Computed values

## CuNiSi2 (#59)
r2SCAN meta-GGA results
density: 5.89 g/cm³
energy above competing phases: 11 meV/atom
cohesive energy: 4.74 eV/atom
states at Fermi level: 0.19 per eV per atom

## Ga2MoSi (#82)
r2SCAN meta-GGA results
density: 6.32 g/cm³
energy above competing phases: 126 meV/atom
cohesive energy: 4.15 eV/atom
states at Fermi level: 0.30 per eV per atom

## Rh3ScO6 (#12)
r2SCAN meta-GGA results
density: 6.54 g/cm³
energy above competing phases: 89 meV/atom
cohesive energy: 5.29 eV/atom

## Bi2SiS5 (#2)
r²SCAN+rVV10 results
density: 4.94 g/cm³
energy above competing phases: 4 meV/atom
cohesive energy: 3.72 eV/atom

## SnCr3La (#51)
r2SCAN meta-GGA results
density: 6.68 g/cm³
energy above competing phases: 91 meV/atom
cohesive energy: 3.81 eV/atom
states at Fermi level: 0.27 per eV per atom

## Fe22Zn7O40 (#8)
r²SCAN+U results
density: 5.16 g/cm³
energy above competing phases: 14 meV/atom

## CuLa3O5 (#11)
r2SCAN meta-GGA results
density: 6.11 g/cm³
energy above competing phases: 34 meV/atom
cohesive energy: 6.45 eV/atom

## Zn2Re6Zr3Hf (#156)
r2SCAN meta-GGA results
density: 13.80 g/cm³
energy above competing phases: 6 meV/atom
cohesive energy: 6.37 eV/atom
states at Fermi level: 0.59 per eV per atom